TiPtSi2 (Pmmm); WC; calculated electronic band gap 0.00 eV